Calculations on MgCa2PoO6 (space group P2_1/c) with r2SCAN shifted to the HSE06 gap yield a direct-transition absorption onset at α = 1 × 10⁴ cm⁻¹ of 3.50 eV, a theoretical absorption threshold measured from the band-gap energy of 0.21 eV, a direct-transition absorption onset at α = 10 × 10⁴ cm⁻¹ of 3.71 eV, an α at 589 nm (direct transitions only) of 0.00 per μm and a limiting efficiency of a 0.5-micrometre-thick solar cell based on the direct absorption spectrum of 1.2 %.

Calculations on RbBr·H2O (space group Pmma) with r2SCAN+rVV10 shifted to the HSE06 gap yield a direct-transition absorption onset at α = 1 × 10⁴ cm⁻¹ of 5.68 eV, a theoretical absorption threshold measured from the band-gap energy of 0.10 eV, a direct-transition absorption onset at α = 10 × 10⁴ cm⁻¹ of 6.57 eV, an α at 589 nm (direct transitions only) of 0.00 per μm and a limiting efficiency of a 0.5-micrometre-thick solar cell based on the direct absorption spectrum of 0.0 %.

With r2SCAN shifted to the HSE06 gap, we obtain for CsAs3O8 (space group C2/c) a direct-transition absorption onset at α = 1 × 10⁴ cm⁻¹ of 5.19 eV, a theoretical absorption threshold measured from the band-gap energy of 0.59 eV, a direct-transition absorption onset at α = 10 × 10⁴ cm⁻¹ of 5.92 eV, an α at 589 nm (direct transitions only) of 0.00 per μm and a limiting efficiency of a 0.5-micrometre-thick solar cell based on the direct absorption spectrum of 0.0 %.

Calculations on CoCu2O3 (space group Pmmn) with r2SCAN+U shifted to the HSE06 gap yield a direct-transition absorption onset at α = 1 × 10⁴ cm⁻¹ of 3.33 eV, a theoretical absorption threshold measured from the band-gap energy of 0.16 eV, a direct-transition absorption onset at α = 10 × 10⁴ cm⁻¹ of 3.41 eV, an α at 589 nm (direct transitions only) of 0.00 per μm and a limiting efficiency of a 0.5-micrometre-thick solar cell based on the direct absorption spectrum of 2.0 %.

With r2SCAN+rVV10 shifted to the HSE06 gap, we obtain for Ba2H2Se (space group P-3m1) a direct-transition absorption onset at α = 1 × 10⁴ cm⁻¹ of 3.30 eV, a theoretical absorption threshold measured from the band-gap energy of 0.40 eV, a direct-transition absorption onset at α = 10 × 10⁴ cm⁻¹ of 3.66 eV, an α at 589 nm (direct transitions only) of 0.00 per μm and a limiting efficiency of a 0.5-micrometre-thick solar cell based on the direct absorption spectrum of 1.9 %.

Calculations on C24H32FeN8O4 (space group P-1) with r2SCAN+rVV10 shifted to the HSE06 gap yield a direct-transition absorption onset at α = 1 × 10⁴ cm⁻¹ of 3.70 eV, a theoretical absorption threshold measured from the band-gap energy of 0.48 eV, a direct-transition absorption onset at α = 10 × 10⁴ cm⁻¹ of 3.73 eV, an α at 589 nm (direct transitions only) of 0.00 per μm and a limiting efficiency of a 0.5-micrometre-thick solar cell based on the direct absorption spectrum of 0.5 %.

With r2SCAN+U shifted to the HSE06 gap, we obtain for CrOF (space group P21/c) a direct-transition absorption onset at α = 1 × 10⁴ cm⁻¹ of 4.08 eV, a theoretical absorption threshold measured from the band-gap energy of 0.05 eV, a direct-transition absorption onset at α = 10 × 10⁴ cm⁻¹ of 4.66 eV, an α at 589 nm (direct transitions only) of 0.00 per μm and a limiting efficiency of a 0.5-micrometre-thick solar cell based on the direct absorption spectrum of 0.0 %.

With r2SCAN shifted to the HSE06 gap, we obtain for Eu3GdP4O16 (space group Cm) a direct-transition absorption onset at α = 1 × 10⁴ cm⁻¹ of 3.28 eV, a theoretical absorption threshold measured from the band-gap energy of 0.01 eV, a direct-transition absorption onset at α = 10 × 10⁴ cm⁻¹ of 3.32 eV, an α at 589 nm (direct transitions only) of 0.00 per μm and a limiting efficiency of a 0.5-micrometre-thick solar cell based on the direct absorption spectrum of 2.4 %.

With r2SCAN shifted to the HSE06 gap, we obtain for HfNa2Si2O7 (space group P-1) a direct-transition absorption onset at α = 1 × 10⁴ cm⁻¹ of 7.24 eV, a theoretical absorption threshold measured from the band-gap energy of 0.77 eV, a direct-transition absorption onset at α = 10 × 10⁴ cm⁻¹ of 7.70 eV, an α at 589 nm (direct transitions only) of 0.00 per μm and a limiting efficiency of a 0.5-micrometre-thick solar cell based on the direct absorption spectrum of 0.0 %.

Calculations on NbNpCsO6 (space group Imma) with r2SCAN shifted to the HSE06 gap yield a direct-transition absorption onset at α = 1 × 10⁴ cm⁻¹ of 3.80 eV, a theoretical absorption threshold measured from the band-gap energy of 0.56 eV, a direct-transition absorption onset at α = 10 × 10⁴ cm⁻¹ of 4.06 eV, an α at 589 nm (direct transitions only) of 0.00 per μm and a limiting efficiency of a 0.5-micrometre-thick solar cell based on the direct absorption spectrum of 0.3 %.

Calculations on C16H8O10V2 (space group I4122) with r2SCAN+rVV10 shifted to the HSE06 gap yield a direct-transition absorption onset at α = 1 × 10⁴ cm⁻¹ of 3.27 eV, a theoretical absorption threshold measured from the band-gap energy of 0.15 eV, a direct-transition absorption onset at α = 10 × 10⁴ cm⁻¹ of 4.33 eV, an α at 589 nm (direct transitions only) of 0.00 per μm and a limiting efficiency of a 0.5-micrometre-thick solar cell based on the direct absorption spectrum of 0.8 %.

Calculations on C6H12N2O8S2 (space group P-1) with r2SCAN+rVV10 shifted to the HSE06 gap yield a direct-transition absorption onset at α = 1 × 10⁴ cm⁻¹ of 5.54 eV, a theoretical absorption threshold measured from the band-gap energy of 0.07 eV, a direct-transition absorption onset at α = 10 × 10⁴ cm⁻¹ of 5.74 eV, an α at 589 nm (direct transitions only) of 0.00 per μm and a limiting efficiency of a 0.5-micrometre-thick solar cell based on the direct absorption spectrum of 0.0 %.

With r2SCAN+rVV10 shifted to the HSE06 gap, we obtain for β-MgCl2 (space group P-3m1) a direct-transition absorption onset at α = 1 × 10⁴ cm⁻¹ of 7.05 eV, a theoretical absorption threshold measured from the band-gap energy of 0.10 eV, a direct-transition absorption onset at α = 10 × 10⁴ cm⁻¹ of 7.84 eV, an α at 589 nm (direct transitions only) of 0.00 per μm and a limiting efficiency of a 0.5-micrometre-thick solar cell based on the direct absorption spectrum of 0.0 %.

With r2SCAN+rVV10 shifted to the HSE06 gap, we obtain for KCd3Cl7·4H2O (space group P2_1/m) a direct-transition absorption onset at α = 1 × 10⁴ cm⁻¹ of 5.30 eV, a theoretical absorption threshold measured from the band-gap energy of 0.32 eV, a direct-transition absorption onset at α = 10 × 10⁴ cm⁻¹ of 6.01 eV, an α at 589 nm (direct transitions only) of 0.00 per μm and a limiting efficiency of a 0.5-micrometre-thick solar cell based on the direct absorption spectrum of 0.0 %.

Calculations on DyPbKBr6 (space group P-31c) with r2SCAN+rVV10 shifted to the HSE06 gap (remark: 4f levels left out) yield a direct-transition absorption onset at α = 1 × 10⁴ cm⁻¹ of 5.12 eV, a theoretical absorption threshold measured from the band-gap energy of 0.12 eV, a direct-transition absorption onset at α = 10 × 10⁴ cm⁻¹ of 5.14 eV, an α at 589 nm (direct transitions only) of 0.00 per μm and a limiting efficiency of a 0.5-micrometre-thick solar cell based on the direct absorption spectrum of 0.0 %.

With r2SCAN shifted to the HSE06 gap, we obtain for Zn2SiF8 (space group C2/m) a direct-transition absorption onset at α = 1 × 10⁴ cm⁻¹ of 8.05 eV, a theoretical absorption threshold measured from the band-gap energy of 0.82 eV, a direct-transition absorption onset at α = 10 × 10⁴ cm⁻¹ of 8.80 eV, an α at 589 nm (direct transitions only) of 0.00 per μm and a limiting efficiency of a 0.5-micrometre-thick solar cell based on the direct absorption spectrum of 0.0 %.

With r2SCAN+rVV10 shifted to the HSE06 gap, we obtain for PbCaSr2Br8 (space group P2/m) a direct-transition absorption onset at α = 1 × 10⁴ cm⁻¹ of 4.84 eV, a theoretical absorption threshold measured from the band-gap energy of 0.26 eV, a direct-transition absorption onset at α = 10 × 10⁴ cm⁻¹ of 4.96 eV, an α at 589 nm (direct transitions only) of 0.00 per μm and a limiting efficiency of a 0.5-micrometre-thick solar cell based on the direct absorption spectrum of 0.0 %.

With r2SCAN+rVV10 shifted to the HSE06 gap, we obtain for InRb2CsI4 (space group P2/m) a direct-transition absorption onset at α = 1 × 10⁴ cm⁻¹ of 3.77 eV, a theoretical absorption threshold measured from the band-gap energy of 0.06 eV, a direct-transition absorption onset at α = 10 × 10⁴ cm⁻¹ of 4.15 eV, an α at 589 nm (direct transitions only) of 0.00 per μm and a limiting efficiency of a 0.5-micrometre-thick solar cell based on the direct absorption spectrum of 0.3 %.

With r2SCAN shifted to the HSE06 gap with spin–orbit coupling, we obtain for SrTlLiBr4 (space group P2_1/m) a direct-transition absorption onset at α = 1 × 10⁴ cm⁻¹ of 4.71 eV, a theoretical absorption threshold measured from the band-gap energy of 0.25 eV, a direct-transition absorption onset at α = 10 × 10⁴ cm⁻¹ of 4.76 eV, an α at 589 nm (direct transitions only) of 0.00 per μm and a limiting efficiency of a 0.5-micrometre-thick solar cell based on the direct absorption spectrum of 0.0 %.

With r2SCAN+rVV10 shifted to the HSE06 gap, we obtain for Ga2SrI6 (space group R3) a direct-transition absorption onset at α = 1 × 10⁴ cm⁻¹ of 3.51 eV, a theoretical absorption threshold measured from the band-gap energy of 0.11 eV, a direct-transition absorption onset at α = 10 × 10⁴ cm⁻¹ of 3.53 eV, an α at 589 nm (direct transitions only) of 0.00 per μm and a limiting efficiency of a 0.5-micrometre-thick solar cell based on the direct absorption spectrum of 1.2 %.

Calculations on KSbCl4 (space group C2/c) with r2SCAN+rVV10 shifted to the HSE06 gap yield a direct-transition absorption onset at α = 1 × 10⁴ cm⁻¹ of 4.01 eV, a theoretical absorption threshold measured from the band-gap energy of 0.48 eV, a direct-transition absorption onset at α = 10 × 10⁴ cm⁻¹ of 4.15 eV, an α at 589 nm (direct transitions only) of 0.00 per μm and a limiting efficiency of a 0.5-micrometre-thick solar cell based on the direct absorption spectrum of 0.1 %.

Calculations on C12H16Cl4N2Pd (space group C2/m) with r2SCAN+rVV10 shifted to the HSE06 gap yield a direct-transition absorption onset at α = 1 × 10⁴ cm⁻¹ of 4.18 eV, a theoretical absorption threshold measured from the band-gap energy of 0.68 eV, a direct-transition absorption onset at α = 10 × 10⁴ cm⁻¹ of 4.80 eV, an α at 589 nm (direct transitions only) of 0.00 per μm and a limiting efficiency of a 0.5-micrometre-thick solar cell based on the direct absorption spectrum of 0.2 %.

Calculations on MgCa2Cl6 (space group C2/m) with r2SCAN+rVV10 shifted to the HSE06 gap yield a direct-transition absorption onset at α = 1 × 10⁴ cm⁻¹ of 6.68 eV, a theoretical absorption threshold measured from the band-gap energy of 0.15 eV, a direct-transition absorption onset at α = 10 × 10⁴ cm⁻¹ of 7.32 eV, an α at 589 nm (direct transitions only) of 0.00 per μm and a limiting efficiency of a 0.5-micrometre-thick solar cell based on the direct absorption spectrum of 0.0 %.

Calculations on ordered RbYSe0.5S1.5 (space group P3m1) with r2SCAN+rVV10 shifted to the HSE06 gap yield a direct-transition absorption onset at α = 1 × 10⁴ cm⁻¹ of 3.67 eV, a theoretical absorption threshold measured from the band-gap energy of 0.78 eV, a direct-transition absorption onset at α = 10 × 10⁴ cm⁻¹ of 3.89 eV, an α at 589 nm (direct transitions only) of 0.00 per μm and a limiting efficiency of a 0.5-micrometre-thick solar cell based on the direct absorption spectrum of 0.5 %.